{"formula": "the aqueous cleavage of the Al-P bond of Al(OH)2(H2O)-PH2 (a cluster model of AlP) by H3PO4", "case": "3 further explicit waters, etchant at 1 mol/L, an alternative to the lowest path found, direct path with no adduct", "xc": "LC-ωPBE-D3(BJ)/SMD//B3LYP-D4", "remark": "this method missed its lab check; the vibrations don't confirm a saddle; the metal has fewer neighbors than in many solids, so may react far more easily than its film; the metal may hold too few waters; ωB97M-V's barriers on metals are below measured ones", "activation free energy at 25 °C (largest rise from the reactants or any earlier minimum) [kJ mol⁻¹]": 27.3}
{"formula": "zinc-blende ZnTe", "case": "substitutional tin on the tellurium site (Sn_Te), charge -2", "xc": "r2SCAN meta-GGA", "distance between Sn and its 4 nearest Zn neighbours [Å]": 2.51, "Sn–Zn bond-stretching force constant (4 nearest Zn neighbours) [eV/Å²]": 7.1}
{"formula": "amorphous InGaZnO_x (In/Ga/Zn molar ratio 1/3/2)", "case": "O atom (neighbours Ga at 1.87 Å (which has 4 O), Ga at 1.89 Å (4 O), Zn at 2.10 Å (4 O); 2.52 Å from the defect) at an O vacancy with one H 3.9 Å away (charge -1; as H on metal; the missing O was bonded to 2 Ga and 1 Zn; the metals nearest to the vacant site are Zn at 1.2 Å, Ga at 1.8 Å, Ga at 2.2 Å, Zn at 3.1 Å and Zn at 3.6 Å)", "xc": "r2SCAN ΔSCF", "remark": "not checked against measurements; a learned potential made the glass; metals trap two of the electrons, and in HSE06 such forms are almost never as stable as charge +1; includes a lasting rearrangement of the glass; without the cell's charged background, about 0.2 eV higher per unit of positive charge", "ΔE_B(O 1s) with respect to the pristine-film O average [eV]": 0.18}
{"formula": "ordered Hf0.5Zr0.5O2", "sg": "Pc", "case": "complex of substitutional silicon on the hafnium site and substitutional tantalum on the hafnium site (Si_Hf–Ta_Hf), polar orthorhombic phase, Hf and Zr in alternate (001) planes, charge 0, spin 1/2, about C1 symmetry, nucleus: Ta with 7 O at 1.95 to 2.39 Å, part of the defect and with the most spin", "xc": "DD-PBE0 on HSE06 geometries", "remark": "transition-metal guests' couplings missed their lab check; this charge is never the stable one; much of the isotropic part may be the PAW potential's error; the PAW potential made test molecules' isotropic parts too large; the orbital term is left out, and may be large; the isotropic part lacks core polarization", "isotropic hyperfine interaction parameter for tantalum-181 [MHz]": -532}